Calculated properties

Formula & Space group & Case & Functional & Remark & Result \\
\hline
wurtzite GaN & P63mc & Pb on Ga's site, net spin 0 μB at charge +1 and 1 μB at charge 0 & DFT-r2SCAN & from an extrapolated curve; such barriers missed their lab check, and real ones can be far lower & classical barrier for electron capture at charge state +1 (configuration-coordinate diagram) 0.03 eV; nonradiative electron capture barrier in the Marcus approximation, charge state +1 before capture 0.03 eV; E$_b$ (Marcus), hole capture, q = 0 0.90 eV \\
monoclinic HfO$_2$ & P2$_1$/c, monoclinic & vacancy-zirconium pair (v$_{\mathrm{O}}$–Zr$_{\mathrm{Hf}}$), on the O site with 3 Hf neighbours at a mean 2.08 Å, net spin 1 μB at charge +1 and 0 μB at charge 0, in a metastable form at charge 0 & DD-r2SCAN & such barriers missed their lab check, and real ones can be far lower & classical barrier for electron capture at charge state +1 (configuration-coordinate diagram) 0.29 eV; nonradiative electron capture barrier in the Marcus approximation, charge state +1 before capture 0.22 eV \\
β-Si$_3$N$_4$ & - & antimony dopant on a nitrogen site (Sb$_{\mathrm{N}}$), on the N site with 3 Si neighbours at a mean 1.74 Å, net spin 0 μB at charge -2 and 1 μB at charge -3 & HISS & it has rearranged away from the named sites; one charge is never the lowest (negative U); such barriers missed their lab check, and real ones can be far lower & classical barrier for electron capture at charge state -2 (configuration-coordinate diagram) 0.06 eV; nonradiative electron capture barrier in the Marcus approximation, charge state -2 before capture 0.06 eV \\
4H-SiC & - & vacancy-fluorine pair (v$_{\mathrm{Si}}$–F$_{\mathrm{C}}$), on the hexagonal site of Si and the quasi-cubic site of C, net spin 1 μB at charge +2 and 2 μB at charge +1 & DFT-HSE06 & may be a broken-symmetry spin state; such barriers missed their lab check, and real ones can be far lower & hole capture barrier E$_b$ (classical, CCD, initial charge state q = +1) 0.21 eV; E$_b$ (Marcus), hole capture, q = +1 0.20 eV \\
diamond cubic Si & Fd-3m & In on Si's site next to a vacancy of Si, net spin 1 μB at charge 0 and 2 μB at charge -1 & DFT-r2SCAN & it has rearranged away from the named sites; the spin is unsure; such barriers missed their lab check, and real ones can be far lower & classical barrier for electron capture at charge state 0 (configuration-coordinate diagram) 0.88 eV; nonradiative electron capture barrier in the Marcus approximation, charge state 0 before capture 1.04 eV \\